Simulation summary

Compound & Symmetry & Theory & Result \\
\hline
ScMgAu$_4$ & C2/m, #12 & r2SCAN & interband ε$_2$ at 0.5 eV 35; interband ε$_2$ at 0.75 eV 26; interband ε$_2$ at 1 eV 16; interband ε$_2$ at 1.25 eV 15; interband ε$_2$ at 1.5 eV 15; interband ε$_2$ at 2 eV 15 \\
RaSr$_2$Te$_3$ & P$\bar{3}$m1, #164 & HSE06 & calculated minimum direct band gap 3.01 eV; calculated band gap in the presence of spin-orbit coupling 2.11 eV; calculated smallest direct gap including spin–orbit coupling (SOC) 2.71 eV \\